DFT results

PBE0-D3(BJ)//ωB97X-D3(BJ) run on electron-impact dissociative attachment of WO3 gas forming WO2 and O⁻ (remark: not checked against measurements) finished: thermochemical threshold Eth(0 K) = 4.72 eV
DFT (r2SCAN) run on InGaZnO4 (amorphous, low density, 4.75 g/cm³), In atom (neighbours O at 2.10, 2.14, 2.15, 2.20, 2.24 and 2.42 Å; nearest metal In at 3.15 Å; 2.69 Å from the defect) at interstitial H (charge +1; as a hydroxyl; nearest metals In at 2.6 Å, In at 2.7 Å, Zn at 3.0 Å, Zn at 3.6 Å and Zn at 3.8 Å) (remark: such values missed their lab check, which had only other elements; a learned potential made the glass) finished: ¹¹⁵In NMR quadrupolar coupling parameter C_Q = 240 MHz, asymmetry parameter η of the electric field gradient tensor = 0.35
hybrid DFT (HSE06) run on zinc selenide, La_Zn finished: nearest-neighbour distance dNN of La (neighbour: Se), charge +1 = 2.78 angstrom, magnitude of the La displacement from its lattice site for defect charge +1 = 0.98 angstrom
transition-state theory on optB88-vdW//r2SCAN+rVV10 run on amorphous SiO2 with 4.1 OH per nm², RuO4 adsorbed on a full inhibitor layer of methanesulfonic acid (bound by MeSO3H + OH* → CH3SO3* + H2O; 3.4 per nm²), 1.45 nm² cell, gas at 10 Pa (remark: not checked against measurements; one patch of a glass that a learned potential made; the slab has a lower form; with estimated vibrations) finished: common logarithm of the fraction of sites occupied by the intact molecule at equilibrium at 250 °C, disregarding reactions = -6.6
PBEsol ΔSCF on r2SCAN+rVV10 geometries run on H-terminated Si(100)-(2×1) (one H per dimer atom), O atom (in C2H4O2; bonded to C, and to Si of the surface) of reacted acetic acid (inserted into a surface Si-Si bond), θ = 0.85 nm⁻² (remark: not checked against measurements; other products may be lower) finished: O 1s core-level shift (CLS) from the line of O bound to C in gas-phase AcOH = -1.78 eV
PBEsol on r2SCAN+rVV10 geometries run on freestanding (101)-oriented rutile TiO2 (P42/mnm) film 6 cation layers thick, 2×1 surface unit cell, area 50 Å², NH3 adsorbed on both sides, 1 on each (remark: not checked against measurements) finished: specific surface energy (mean of both faces, relative to the crystal and free NH3 at 0 K) = 0.69 J m-2, [E(slab + n NH3) − E(bare slab) − n E(NH3)]/n = -1.361 eV
LAK + Boltzmann transport with a constant mean free path run on TiAl3-type Pd3Ta, structure optimized with r2SCAN (remark: the same calculation in r2SCAN missed its lab check) finished: ordinary low-field Hall coefficient RH for B ∥ a at 295 K (negative for electrons) = 2.35 ×10⁻¹⁰ m³/C, initial slope dρ_H/dB of the ordinary Hall resistivity at 295 K for B ∥ c (negative if electron-like) = 1.68 ×10⁻¹⁰ m³/C, directional mean of the ordinary Hall coefficient for ωcτ ≪ 1 at 295 K (RH < 0 for electrons) = 2.12 ×10⁻¹⁰ m³/C
DFT (r2SCAN) run on an O vacancy with added H near the interface of amorphous SiO2 on amorphous InGaZnO4 (model 2), 1.2 Å into the amorphous InGaZnO4 from interface 1 (remark: one site in one model; one charge is only metastable; the glass itself may hold the carrier; the passivant doesn't stay bonded at the defect; the defect moves or rebonds away from this site; an unsure charge correction; its depth differs with its charge; the same calculation in HSE06 missed its lab check) finished: thermodynamic transition level ε(+3/+1) relative to the valence band maximum of amorphous InGaZnO4 = 2.18 eV